Calculated properties

r²SCAN+rVV10 gives the reaction O-H* + (O)2GaMe* → (O)3Ga* + CH4 (later ligand exchange; following O-H* + GaMe3 → O-GaMe2* + CH4 and then O-H* + O-GaMe2* → (O)2GaMe* + CH4; the grafted Ga is bonded to two O and one OH of the surface) on α-Al₂O₃(0001) bearing 15.3 bridging OH per nm² (hydroxylated) (1.37 nm² cell) a TS bond length of the new H-C bond of 1.40 Å, a saddle-point distance R(O···H) of the bond broken in the reaction of 1.28 Å, a saddle-point distance R(Ga···C) of the bond broken in the reaction of 2.20 Å and a lower bound on the imaginary barrier frequency ω‡ of 1381 cm-1.
r²SCAN+rVV10 gives the reaction O-H* + Zn(iPr)2 → O-Zn(iPr)* + C3H8 (first ligand exchange) on hydroxylated wurtzite ZnO(0001) (5.6 bridging OH nm⁻²) (1.08 nm² cell) (remark: the polar slab has an unscreened field) a transition-state interatomic distance of the H–C bond made in the reaction of 1.43 Å, a transition-state interatomic distance of the Zn–O bond made in the reaction of 2.49 Å, a transition-state interatomic distance of the O–H bond broken in the reaction of 1.23 Å, a transition-state interatomic distance of the Zn–C bond broken in the reaction of 2.21 Å and a lower-bound estimate of the transition structure's imaginary frequency of 1157 cm-1.